DFT results

Within TM, a (001)-oriented surface of TiNiCu₂ (P4/nmm) (film 10.4 angstroms in thickness) is found to have a calculated VBM–CBM gap of 0.00 eV.
A Ge-on-Te substitution in PtTe (R-3m) (substituted fraction x = 1/14) was studied in rMS-RPBEl, where its electronic density of states near the Fermi level (within about 0.4 eV) equals 0.432 states/eV per atom.
Br substituting for N in InN (F-43m) (1 in 16) was studied in r2SCAN (remark: doubtful: the moment doesn't fit the electron count, so bands are partly filled on this k-mesh), where its calculated energy gap between occupied and unoccupied states equals 0.000 eV.
L12 AgCu₃ (Pm-3m) was studied in PBEsol, where its E_form equals 0.07 eV/atom.
Within HSE06, a Zn-on-Li substitution in LiBa₂CuP₂ (P-6m2) (substituted fraction x = 1/4) (remark: doubtful: it includes the strain energy of another functional's geometry) is found to have a substitution energy E_sub of 0.83 eV.
Within rMS-RPBEl, a Bi-on-Hf substitution (4-fold site) in Hf₃Ge₂ (P4/mbm) (substituted fraction x = 1/18) (remark: doubtful: it includes the strain energy of another functional's geometry) is found to have a substitution energy E_sub of 2.61 eV.
Within HSE06, a (100)-oriented surface of Ni₃Ge (I4/mmm) (film 3.6 angstroms in thickness) is found to have a calculated VBM–CBM gap of 0.00 eV.
Within r2SCAN, a (001)-oriented surface of Sr₂Rh₃Sb₄ (Fmmm) (film 6.6 angstroms in thickness) is found to have an electronic density of states near the Fermi level (within about 0.2 eV) of 0.746 states/eV per atom.